Within DFT (r2SCAN), S_C–V_Si in 4H-silicon carbide (C_h–Si_k site pair, total magnetization 2 μ_B (q = 0) and 1 μ_B (q = -1)) (remark: the spin is unsure; such energies were too low in their lab check) is found to have a vertical optical emission energy, conduction band to defect, charge 0 before capture of 0.85 eV, a vertical photoionisation energy for electron release from charge state -1 of 1.41 eV, a vertical emission energy for radiative capture of a hole by the defect in charge state -1 of 1.20 eV and an optical ionization energy (vertical) for hole detrapping from charge 0 of 1.76 eV.
Within HISS, H_i–O_i in β-gallium oxide in C2/m, No. 12 (total spin moment of 1 μB in the 0 charge state and 0 μB in the -1 charge state, with a metastable structure in the 0 charge state) (remark: one charge is never the lowest (negative U); such values missed their lab check) is found to have a vertical optical emission energy, conduction band to defect, charge 0 before capture of 0.50 eV and a vertical photoionisation energy for electron release from charge state -1 of 4.90 eV.
Within hybrid DFT (HSE06), Co on Y's site in cubic Y2O3 in Ia-3 (on the Y site with 6 O neighbours at a mean 2.28 Å, net spin 3 μB at charge +1 and 4 μB at charge 0, in a metastable form at charge +1) (remark: the same atoms are lower as another defect; such energies were too low in their lab check) is found to have a vertical optical emission energy, conduction band to defect, charge +1 before capture of 3.75 eV.
C_O–Si_Hf in baddeleyite-type hafnium oxide (oxygen site having 4 hafnium neighbours, mean distance 2.20 Å, excess of spin-up over spin-down worth 1 μB at charge -1 and 0 μB at charge -2) was studied in hybrid DFT (HSE06) (remark: one charge is never the lowest (negative U); the host also self-traps holes; such energies were too low in their lab check), where its vertical emission energy for radiative capture of a hole by the defect in charge state -2 equals 2.30 eV and its optical ionization energy (vertical) for hole detrapping from charge -1 equals 4.46 eV.
The Re_Al defect in w-aluminum nitride (total spin moment of 4 μB in the 0 charge state and 5 μB in the -1 charge state, with a metastable structure in the 0 charge state) was studied in DFT (r2SCAN) (remark: such energies were too low in their lab check), where its vertical optical emission energy, conduction band to defect, charge 0 before capture equals 0.52 eV, its vertical photoionisation energy for electron release from charge state -1 equals 2.33 eV, its vertical emission energy for radiative capture of a hole by the defect in charge state -1 equals 2.57 eV and its optical ionization energy (vertical) for hole detrapping from charge 0 equals 4.38 eV.
Within hybrid DFT (HSE06), Sn_Ga–V_As in zincblende gallium arsenide (total spin moment of 1 μB in the +1 charge state and 0 μB in the 0 charge state, with a metastable structure in the +1 charge state) (remark: one charge is never the lowest (negative U); such energies were too low in their lab check) is found to have a vertical optical emission energy, conduction band to defect, charge +1 before capture of 0.39 eV, a vertical photoionisation energy for electron release from charge state 0 of 1.30 eV and an optical ionization energy (vertical) for hole detrapping from charge +1 of 0.96 eV.
Within DD-r²SCAN, the Rh_Ga defect in zincblende gallium phosphide (total magnetization (μB): 1 for q = +1, 0 for q = 0) (remark: the spin is unsure; a lower electronic state was found; such values missed their lab check) is found to have a vertical optical emission energy, conduction band to defect, charge +1 before capture of 1.50 eV, a vertical photoionisation energy for electron release from charge state 0 of 2.02 eV, a vertical emission energy for radiative capture of a hole by the defect in charge state 0 of 0.33 eV and an optical ionization energy (vertical) for hole detrapping from charge +1 of 0.86 eV.
Within DFT (r2SCAN), the Cu_Ti defect in rutile (titanium dioxide) (total magnetization (μB): 1 for q = -2, 0 for q = -3) (remark: depends on the cell's size; the host also self-traps holes; such energies were too low in their lab check) is found to have a vertical emission energy for radiative capture of a hole by the defect in charge state -3 of 1.12 eV.
The C_O defect in hexagonal lanthanum oxide in P-3m1, No. 164 (total spin moment of 0 μB in the +6 charge state and 1 μB in the +5 charge state, with a metastable structure in the +6 charge state) was studied in hybrid DFT (HSE06) (remark: one charge is never the lowest (negative U); an unsure charge correction; such energies were too low in their lab check), where its vertical optical emission energy, conduction band to defect, charge +6 before capture equals 0.79 eV and its vertical photoionisation energy for electron release from charge state +5 equals 4.54 eV.
Within HISS, the Mn_Al defect in corundum (alumina) (total magnetization (μB): 3 for q = +1, 4 for q = 0) (remark: a lower electronic state was found; such values missed their lab check) is found to have a vertical optical emission energy, conduction band to defect, charge +1 before capture of 4.95 eV, a vertical photoionisation energy for electron release from charge state 0 of 8.07 eV, a vertical emission energy for radiative capture of a hole by the defect in charge state 0 of 1.37 eV and an optical ionization energy (vertical) for hole detrapping from charge +1 of 4.50 eV.
Within hybrid DFT (HSE06), O_C–V_C in carbon in Fd-3m, No. 227 (total magnetization (μB): 2 for q = 0, 3 for q = -1) (remark: the spin is unsure; such energies were too low in their lab check) is found to have a vertical optical emission energy, conduction band to defect, charge 0 before capture of 0.94 eV, a vertical photoionisation energy for electron release from charge state -1 of 3.32 eV, a vertical emission energy for radiative capture of a hole by the defect in charge state -1 of 1.98 eV and an optical ionization energy (vertical) for hole detrapping from charge 0 of 4.36 eV.
Within hybrid DFT (HSE06), Ni on Al's site in rhombohedral LaAlO3 in R-3c (net spin 0 μB at charge +1 and 1 μB at charge 0) (remark: such energies were too low in their lab check) is found to have a vertical optical emission energy, conduction band to defect, charge +1 before capture of 3.03 eV, a vertical photoionisation energy for electron release from charge state 0 of 5.33 eV, a vertical emission energy for radiative capture of a hole by the defect in charge state 0 of 0.14 eV and an optical ionization energy (vertical) for hole detrapping from charge +1 of 2.44 eV.